When the (010) surface of Ca2CrSbO6 (space group P21/c) (8.3 Å film) is calculated with HSE06, the calculated VBM–CBM gap is 0.00 eV.

We ran HSE06 on Ta3Pd (space group Cmmm) and found that its calculated VBM–CBM gap is 0.00 eV.